First-principles data

According to WC, WFe in Cmmm (-2.4% isotropic strain within the (001) plane) has a net magnetic moment μ of 0.00 μ_B/atom.